With r2SCAN with semicore states, we obtain for an O atom (bonded to 3 Ga at 1.88 to 2.04 Å) in reduced-density amorphous InGaZnO₄ (ρ = 4.75 g cm⁻³) (quenched, defect-free, sample ID 7) (remark: such values missed their lab check; a learned potential made the glass) a quadrupole coupling C_Q of ¹⁷O of 5.73 MHz.